DFT results

Sn2GeSi (I212121), Sb substituting for Si, 25% Sb by DFT-r2SCAN => lattice parameter a 6.188 Å, lattice parameter b 6.197 Å, c-axis lattice parameter 12.17 Å, ⟨d⟩ from the doped site to its 4 NNs 2.770 Å, volumetric strain based on volume per atom 5.154 %
In4Te3S (Pm) by DFT-r2SCAN (remark: doubtful: it relaxed to a cell whose proportions differ from the given one's by over 8%) => formation energy per atom -0.46 eV atom⁻¹
Gd3 Mg1 O1 (R-3m, rhombohedral), Li at the Mg position, 1 in every 6 substituted by DFT-r2SCAN => electronic density of states near the Fermi level (within about 0.4 eV) 0.763 states/eV per atom, spin polarisation in the vicinity of the Fermi level -3.46 %, total spin magnetic moment of the cell 0.880 μ_B, maximum site-projected spin moment 7.237 μ_B
In3P2As (P-4m2), Sn substituting for In (site 2 of 3), 1 in 24 by DFT-PBEsol => substitution energy E_sub 0.85 eV
Al1 Rh2 Ti1 (I4/mmm, tetragonal) by PET-MAD-S 1.6 (machine-learned potential) => B0 187 GPa
Pt5In3 (Pbam) by DFT-r2SCAN => cell volume per atom 16.9 Å3/atom
chalcopyrite BeSiP₂ by GAM => cell volume per atom 16.6 Å3/atom
Cu1 In2 Pd9 (P4/mmm, tetragonal), neutral Cu antisite on the Pd site (site 2 of 4), 24-site supercell by r2SCAN+D3(BJ)-ATM => electronic density of states near the Fermi level (within about 0.4 eV) 0.711 states/eV per atom